Compound	Symmetry	Method	Result
N1 Nb2 Ru1	No. 187	r²SCAN+rVV10	(ρλ)_ab 6.292 10⁻¹⁶ Ω m²; (ρλ)_c 15.12 10⁻¹⁶ Ω m²
Mg1 N1 Sc1 V2	No. 123	PBEsol	(ρλ)_ab 17.58 10⁻¹⁶ Ω m²; (ρλ)_c 13.42 10⁻¹⁶ Ω m²; VRH Poisson's ratio 0.330; isotropic aggregate V_P 7.197 km s⁻¹; shear sound speed (polycrystalline) 3.622 km s⁻¹; θ_D from elastic constants 502.6 K
Zn1 Zr2	No. 139	PBEsol	(ρλ)_ab 8.643 10⁻¹⁶ Ω m²; (ρλ)_c 11.70 10⁻¹⁶ Ω m²
Cu1 Pd1 V3	No. 107	PBEsol	(ρλ)_ab 9.515 10⁻¹⁶ Ω m²; (ρλ)_c 23.93 10⁻¹⁶ Ω m²; VRH Poisson's ratio 0.365; isotropic aggregate V_P 5.808 km s⁻¹; shear sound speed (polycrystalline) 2.679 km s⁻¹; θ_D from elastic constants 382.7 K
Ag1 Cu2 Ti1	No. 119	r2SCAN	(ρλ)_ab 9.278 10⁻¹⁶ Ω m²; (ρλ)_c 20.76 10⁻¹⁶ Ω m²
Ag1 Cu1 Sc1	No. 107	r2SCAN	(ρλ)_ab 14.69 10⁻¹⁶ Ω m²; (ρλ)_c 16.60 10⁻¹⁶ Ω m²
PdNiAgIn2	P3m1	PBEsol	(ρλ)_ab 8.859 10⁻¹⁶ Ω m²; (ρλ)_c 10.72 10⁻¹⁶ Ω m²; VRH Poisson's ratio 0.359; isotropic aggregate V_P 4.178 km s⁻¹; shear sound speed (polycrystalline) 1.958 km s⁻¹; θ_D from elastic constants 251.8 K
Sc2O	P-3m1	PBEsol	(ρλ)_ab 12.36 10⁻¹⁶ Ω m²; (ρλ)_c 14.16 10⁻¹⁶ Ω m²